Computed values

We ran DFT (PBEsol) on B2 ruthenium aluminide (Pm-3m, #221) (remark: without LO-TO splitting) and found that its highest phonon wavenumber at q = 0 (without LO–TO splitting) is 322 1/cm.
We ran r2SCAN+D3(BJ) on nickel diselenide (P-3m1, #164) and found that its lattice parameter along the a axis is 3.543 angstrom, its unit-cell edge length c is 4.947 angstrom, its theoretical density is 6.689 g/cc, its average nearest-neighbor distance ⟨d<sub>NN</sub>⟩ is 2.380 angstrom and its average distance between Ni and its 6 nearest neighbours is 2.380 angstrom. Measurements on NiSe2 (Pa-3) find a density of 6.7948 g/cm³ (300 K).